1. Mn-substituted 3C-SiC (F-43m) at a doping level of 1.5×10²¹ atoms/cm³ (3.12% of Si lattice positions), periodic array of neutral dopants, at the undoped r2SCAN lattice, no spin-orbit coupling: LAK on r²SCAN geometries (remark: not checked against measurements) calculated mean energy of the second-lowest majority-spin Mn d level in the gap (above the valence band edge) 1.67 eV, calculated bottom of the second-lowest majority-spin Mn d level in the gap (above the valence band edge) 1.62 eV, calculated top of the second-lowest majority-spin Mn d level in the gap (above the valence band edge) 1.73 eV, filling of the second-lowest majority-spin Mn d level in the gap 3.0 %, share on Mn of the second-lowest majority-spin Mn d level in the gap 46 %